Calculated properties

an unsupported 4-cation-layer ZrO2 (001) slab cleaved from the tetragonal P42/nmc phase (indexing cell 3.6 Å × 3.6 Å × 5.2 Å, H2O uptake of 2 per 26 Å² per side) was studied in HSE06 on r²SCAN+rVV10 geometries (remark: not checked against measurements; it may have no barrier to the lower form; sensitive to the arrangement of H; only metastable), where its change in ionization potential relative to the bare film (from the bulk VBM, averaged over both surfaces) equals -2.68 eV.
a free-standing (112) film of 8 cation layers cut from tetragonal (P42/nmc) HfO2 (indexed on a 3.6 × 3.6 × 5.2 Å cell, with 3 × (O replaced by 2 F) on each face per 36 Å² cell) was studied in r²SCAN+rVV10 (remark: not checked against measurements; the bare film is only metastable; it may have no barrier to the lower form; only metastable), where its change in ionization potential relative to the bare film (from the bulk VBM, averaged over both surfaces) equals 3.82 eV.
Within r²SCAN+rVV10, an unsupported 5-cation-layer Hf0.5Zr0.5O2 (101) slab cleaved from the tetragonal P42/nmc phase (indices in the a, b, c = 3.6, 3.6, 5.2 Å setting, Hf/Zr alternating plane by plane, after adsorption of 5 H2O per side per 45 Å² cell) (remark: not checked against measurements; the bare film is only metastable; it may have no barrier to the lower form; some molecules are loosely bound and turn easily; sensitive to the arrangement of H; only metastable) is found to have a change in ionization potential relative to the bare film (from the bulk VBM, averaged over both surfaces) of -1.82 eV.